Calculations on an atomically thin sheet of Se4 Sn1 V1 in C2/m, No. 12 (1 layer) with r²SCAN+D3(BJ) yield a cleavage energy Ecl of 0.37 J/m^2.
Calculations on an atomically thin sheet of S1 Se1 W1 in Pnnm, No. 58 (1 layer) with PET-OMAD-S+D3(BJ) (machine-learned potential) yield a cleavage energy Ecl of 0.91 J/m^2.